Computed values

At the vdW-DF2 level, Ga3AlSeTeS4 (Cm) (remark: doubtful: it includes the strain energy of another functional's geometry) shows an alloy formation enthalpy from the Cm parent compounds Ga3AlSeTe5 and Ga3AlSeS5 of 39.59 meV/atom.